DFT results

r2SCAN+rVV10 run on Pr4C2Br5 (C2/m) finished: atomic volume = 27.3 A^3/atom
an optimally tuned hybrid (PBE-based, with a spin-orbit correction) run on CuInTe2 (I-42d) finished: calculated E_g^dir − E_g (optimally tuned hybrid) = 0.00 eV
r²SCAN run on Fe3B2 (P4/mbm) finished: E_f = -0.25 eV atom⁻¹
RPBE run on (001)-oriented W2B surface (I4/mcm) finished: surface formation energy = 2.82 J m-2
the study of a defect (r2SCAN, against HSE06's band edges) run on CuSCN (P63mc), Se on S's site finished: defect formation enthalpy at mid-gap E_F under the growth conditions most favourable to the defect = 0.37 eV
r²SCAN run on Ta4Nb2W3 (I4/mmm) finished: shear modulus μ = 53 GPa, Young's modulus E = 148 GPa
r²SCAN run on Pt3Cu4Zn (Immm) finished: atomic volume = 13.2 A^3/atom
r2SCAN+rVV10 run on CaAl(HAsO4)(AsO4)·2H2O (P21), (011) surface finished: surface formation energy = 0.70 J m-2
rev-vdW-DF2 run on Pt11ZrS24 (R-3) finished: atomic volume = 19.1 A^3/atom
r²SCAN run on RbC2O2 (C2/m) finished: crystallographic density D_x = 2.87 g/cm^3, energy above the convex hull of competing phases = 247 meV/atom, E_coh = 5.43 eV atom⁻¹
HSE run on spinel CdSc2Se4 finished: magnetization M = 0.00 μ_B/atom
HSE run on ZnAl2GeN4 (Pmn2_1) finished: calculated minimum vertical gap between the valence and conduction bands = 4.46 eV
r²SCAN run on (10-11)-oriented Ba3In2WO9 surface (P-3m1) finished: surface formation energy = 1.13 J m-2
r²SCAN run on (711)-oriented Ni5Pt2 surface (Cmmm) (remark: on (711), next to Ni and Pt) finished: E_a(H2* dissociation, r2SCAN) = 0.06 eV, r2SCAN saddle-point energy for H2 dissociation = -0.21 eV, r²SCAN co-adsorption energy of adjacent H2 fragments = -0.92 eV
r2SCAN+rVV10 run on BaB2S4 (Cc) finished: E_f = -1.17 eV atom⁻¹
r2SCAN+rVV10 run on K2Mg3SiP4 (C222) finished: magnetization M = 0.00 μ_B/atom
HSE run on Ca2V2O7 (C2/m) finished: atomic volume = 14.8 A^3/atom
HSE06+D3 run on GaSe2 (P-1) finished: atomic volume = 24.2 A^3/atom
r2SCAN+U run on (110)-oriented Cr2V4O13 surface (P2_1/c) finished: energy of adsorption E_ad of H bound to an anion = -0.94 eV
r²SCAN run on TlDy6S4 (Cmcm) finished: E_f = -1.80 eV atom⁻¹
r²SCAN run on MnIr5 (Cmmm) finished: magnetization M = 0.35 μ_B/atom
r²SCAN run on (110)-oriented L12 ScGa3 surface finished: WF = 4.14 eV
HSE run on Co17Ge7O32 (P-43m) finished: crystallographic density D_x = 5.84 g/cm^3
r²SCAN run on Pt2Ga2Al (P-3m1) finished: E_f = -0.79 eV atom⁻¹
r²SCAN run on (201)-oriented Zr4N5 surface (C2/m) finished: r2SCAN molecular adsorption energy of H2 = -0.15 eV
r²SCAN run on TbPdSn (P-62m) finished: shear modulus μ = 49 GPa, Young's modulus E = 127 GPa
r²SCAN run on (001)-oriented BaZnIn surface (C2/m) finished: WF = 2.15 eV
r²SCAN run on Ag2ZnSiSe3S (Cm) finished: incompressibility = 60 GPa
r²SCAN run on Co2Pd (I4/mmm) finished: incompressibility = 189 GPa
r2SCAN+rVV10 run on MnCu8 (I4/mmm) finished: maximum atomic magnetic moment μ_max = 3.87 μB, μ_0M = 0.00 T, absolute DOS spin polarization at E_F = 0.00 %, magnetic energy difference ΔE = E_other − E_FM (lowest-energy other order) = -42 meV per magnetic atom
r²SCAN run on (10-12)-oriented ε-NbN surface (P6_3/mmc) finished: WF = 3.73 eV [lab value: NbN (phase not stated): work function 3.92 eV]
r²SCAN run on (100)-oriented fcc Pr surface (Fm-3m) finished: surface formation energy = 0.81 J m-2